r2SCAN ΔSCF on r2SCAN+rVV10 geometries run on Ru(0001) (clean surface), C atom (bonded to 3 H and C; one of 2 alike) of intact adsorbed Ru(EtCp)2, coverage 0.99 per nm² (remark: not checked against measurements; at best metastable, as a reacted form is lower) finished: core-level C 1s binding-energy shift (relative to C bonded to 3 H and C in gaseous Ru(EtCp)2, after adding the adsorbate-free surface's work function) = -0.25 eV, initial-state part of the C 1s shift (relative to C bonded to 3 H and C in gaseous Ru(EtCp)2, after adding the adsorbate-free surface's work function) = 1.46 eV, final-state (screening) part of the C 1s shift (relative to C bonded to 3 H and C in gaseous Ru(EtCp)2, after adding the adsorbate-free surface's work function) = -1.71 eV